Simulation summary

r2SCAN on HSE06 geometries run on β-Si3N4 in P63/m, hexagonal, vacancy on the Si sublattice, charge q = 0, electron spin 1, symmetry ≈ Cs finished: integrated spin density summed over all N sites = 1.99 electrons, integrated spin density summed over all Si sites = 0.01 electrons
DD-r2SCAN run on zinc blende BN, vacancy on the N sublattice, minimum-energy configuration at every charge state (remark: not checked against measurements) finished: trace of the relaxation volume tensor for q = -1, EF at the VBM = -0.9 Å3, V_rel (q = -1, EF = CBM) = -1.5 Å3, lower bound over defect orientations of the formation energy change per unit tensile biaxial strain in the (001) plane, charge -1, Fermi level at VBM = -124 meV/%, largest (most positive) strain derivative of the formation energy among defect orientations, (001) biaxial tension, charge state -1, Fermi level at the valence band maximum = 357 meV/%, strain derivative of the defect formation energy for uniaxial stress along [110] (tensile strain positive), charge state -1, EF at the VBM, minimum over defect orientations = -62 meV/%, upper limit over orientations of the formation energy vs. tensile strain slope, uniaxial stress along [110], charge -1, Fermi energy at the valence band edge = 180 meV/%
transition-state theory on ωB97M-V//r2SCAN+rVV10 run on surface product of Mo(NMe2)4 + O-H* → O-Mo(NMe2)3* + NHMe2 on a-SiO2 with 4.1 OH sites per square nanometer, reaction Mo(NMe2)3* + H2 → MoH(NMe2)2* + HNMe2, 1.45 nm² surface unit cell, gas-phase pressure of 10 Pa (remark: not checked against measurements; a structure isn't fully relaxed; one patch of a glass that a learned potential made; the slab has a lower form) finished: log10 of the backward rate constant (s⁻¹) at 250 °C = 5.9, Ea,des of the gaseous product at 250 °C (Arrhenius) = 0.65 eV, log10 k_des (k_des in s⁻¹) for the gaseous product at 250 °C = 11.6, log10 of the reactive sticking coefficient at 250 °C = -11.8
transition-state theory on r2SCAN+rVV10 (no better than guessing on published processes) run on clean (100) face of TiN versus amorphous Si3N4 carrying 4.3 NH2 and 4.3 NH groups per square nanometer, initial uptake of bis(cyclopentadienyl)ruthenium after the inhibitor acetylacetone (enol) (100 Pa; a layer with a one-molecule gap in each cell wherever it stays), precursor pressure at the surface 10 Pa (remark: this method missed its lab check on sticking probabilities; first steps on ideal surfaces, not a film's selectivity; one patch of a glass that a learned potential made; the limits are for a further step that takes 1 s or no time; the slab has a lower form; this approach missed its lab check on selectivity; uptake on TiN(100) may be too low) finished: lower limit of log10 of the uptake rate on TiN(100) over that on Si3N4 at 150 °C = -5.3, lower limit of log10 of the uptake rate on TiN(100) over that on Si3N4 at 250 °C = -6.5, lower limit of log10 of the uptake rate on TiN(100) over that on Si3N4 at 350 °C = -7.3, upper limit of log10 of the uptake rate on TiN(100) over that on Si3N4 at 150 °C = 1.7, upper limit of log10 of the uptake rate on TiN(100) over that on Si3N4 at 250 °C = 1.6, upper limit of log10 of the uptake rate on TiN(100) over that on Si3N4 at 350 °C = 1.5
RPBE//r2SCAN+rVV10 run on α-AlF3(01-12) plus one AlF3 unit, reaction AlI2* + F* → AlFI2(g) at the added Al atom (originally bonded to 5 F), A = 1.92 nm² per surface cell (remark: not checked against measurements; a state may be metastable) finished: ΔE_des of the etch product = 1.15 eV
LAK on r2SCAN geometries run on amorphous InGaZnO4 (cooled at 3 K/ps), Zn atom (bonded to 5 O; 3.26 Å from the defect) at interstitial H (charge -1; as a hydroxyl; nearest metals In at 2.5 Å, In at 2.5 Å, In at 2.7 Å, Zn at 2.8 Å and Zn at 2.8 Å) (remark: such values missed their lab check; a learned potential made the glass; it may ionize in a larger cell; metals trap two of the electrons, and in HSE06 such forms are almost never as stable as charge +1; includes a lasting rearrangement of the glass) finished: ⁶⁷Zn quadrupolar coupling constant C_Q = -11.5 MHz
ωB97M-V//PBE0-D3(BJ) run on gas-phase reaction Zr(NEt2)4 → Zr(NEt2)3 + NEt2 (remark: not checked against measurements) finished: BDE at 298 K = 371.0 kJ mol⁻¹, ΔGr at 298 K and 1 bar = 309 kJ mol⁻¹, ΔGr at 500 K and 1 bar = 265 kJ mol⁻¹, ΔGr at 700 K and 1 bar = 223 kJ mol⁻¹
ωB97M-V//ωB97X-D3(BJ) run on gaseous MoCpH(CO)⁻, doublet, anion of: carbonyl(cyclopentadienyl)hydridomolybdenum (remark: a ground state's spin is unsure) finished: ΔE_elec (quartet − doublet) = 0.12 eV
DFT (r2SCAN) run on wurtzite AlN in P63mc, C on N's site next to a vacancy of N, charge 0 finished: Bader atomic charge at a single Al site (distance to defect centre: 1.2 Å) = 2.17 e, Bader atomic charge at a single Al site (distance to defect centre: 2.0 Å) = 2.07 e, Al Bader charge averaged over 2 atoms located 2.5 Å from the center of the defect = 2.37 e, N Bader charge averaged over 3 atoms located 2.7 Å from the center of the defect = -2.40 e, Al Bader charge averaged over 2 atoms located 3.0 Å from the center of the defect = 1.81 e, Bader atomic charge at a single Al site (distance to defect centre: 3.3 Å) = 2.37 e
hybrid DFT (HSE06) run on B4 ZnO, Cu-for-Zn substitution complexed with a vacancy on the Zn sublattice, charge -2, spin 1/2, about Cs symmetry, nucleus: O with 3 Zn at 1.95 to 1.96 Å and 1 Cu at 2.08 Å, 2.08 Å from the atom with the most spin, mean of 2 alike finished: principal component of A(¹⁷O) with the smallest absolute value = -16.1 MHz, intermediate-magnitude principal value of the ¹⁷O hyperfine tensor = -16.3 MHz, oxygen-17 hyperfine interaction tensor eigenvalue farthest from zero = -37.8 MHz, core-polarisation term of the isotropic ¹⁷O HFCC = 5.23 MHz
ωB97M(2)//PBE0-D3(BJ) run on gas-phase reaction [Mg(OiPr)2]2 → 2 Mg(OiPr)2 (remark: not checked against measurements) finished: dissociation enthalpy ΔH at 298 K = 292.5 kJ mol⁻¹
HSE06-D3(BJ)//r2SCAN+rVV10 run on amorphous HfO2 surface with an OH density of 6.7 nm⁻², reaction O-[C3H9Si]* + Hf(NMe2)4 → O-Hf(NMe2)3* + [C3H9Si]NMe2 (Hf(NMe2)4 = tetrakis(dimethylamido)hafnium) at a full inhibitor layer of methoxytrimethylsilane (bound by SiMe3(OMe) + H* → SiC3H9* + CH4O; 2.5 per nm²), slab cell with a surface area of 1.19 nm² (remark: not checked against measurements; an unconfirmed saddle; one patch of a glass that a learned potential made; other bonds change too) finished: saddle-point energy relative to the isolated reactants = 0.89 eV, activation barrier from the adsorbed state = 1.91 eV
PBE0-D3(BJ)//ωB97X-D3(BJ) run on CuCl + C2H4 dissociation channel of the isolated CuCl(C2H4) molecule (remark: not checked against measurements) finished: BDE(0 K) = 1.70 eV
ωB97X-D3(BJ) run on gaseous acac⁺, singlet, rearranged, cation of: the neutral radical of the acetylacetonato ligand finished: zero-point energy = 3.007 eV
ωB97M-V/SMD//B3LYP-D4 run on Si–O bond cleavage in the silicon oxynitride cluster model Si(OSiH3)2(NH2)-OSiH3 by HF2⁻ in aqueous solution, 3 added explicit waters, c(etchant) = 1 mol/L, along the associative path (remark: this method missed its lab check) finished: electronic energy of the reactant complex relative to the isolated reactants = -29.4 kJ mol⁻¹, electronic energy change from the separated reactants to the first transition state (forming the Si-F bond) = -42.1 kJ mol⁻¹, electronic energy of INT1 (adduct) relative to the isolated reactants = -105.6 kJ mol⁻¹, electronic energy change from the separated reactants to the second transition state, in which a new Si–F bond is formed = -74.7 kJ mol⁻¹, Eel(INT2, adduct) − Eel(separated reactants) = -126.0 kJ mol⁻¹, electronic energy of TS3 (Si-O bond cleavage) relative to the separated reactants = -52.0 kJ mol⁻¹
DFT (PBEsol) run on titanium at the coincidence-lattice interface between Mo(110) and the N-terminated (000-1) face of wurtzite-structure AlN, 1 solute per 0.84 nm², 6:5 surface unit cell match, twist angle 19.5°, AlN strain 1.4% and -0.6% (remark: not checked against measurements; an idealized interface, with no sites tried inside the AlN) finished: E_seg,min (from a bulk Mo substitutional site, negative if bound) = -0.58 eV